Calculated properties

rVV10 run on Re2MoS5Te [P3m1] finished: net magnetic moment μ = 0.05 Bohr magnetons per atom
r2SCAN run on FeTiF6 [P-1], on the lattice of MnTiF6 finished: net magnetic moment μ = 0.00 Bohr magnetons per atom
r²SCAN-L run on B2 CoFe finished: net magnetic moment μ = 2.29 Bohr magnetons per atom [expt.: saturation moment per atom 2.5 μB (ordered CsCl type, 298 K, atomically ordered, approximate value)]
PBEsol run on CaMo2O4 [I41/amd], +3.6% uniaxial strain along [100] finished: net magnetic moment μ = 0.00 Bohr magnetons per atom
r²SCAN+rVV10 run on TiSTe [P-6m2] finished: net magnetic moment μ = 0.02 Bohr magnetons per atom
r²SCAN+SOC run on SrMn2Sb2 (strontium manganese antimonide) [P-3m1] (remark: not the ground state) finished: net magnetic moment μ = 1.75 Bohr magnetons per atom
PBEsol run on PtCo2Cu3 [P-6m2] finished: net magnetic moment μ = 0.57 Bohr magnetons per atom
PBEsol run on CuAuMnGeSe4 [I-4] finished: net magnetic moment μ = 0.58 Bohr magnetons per atom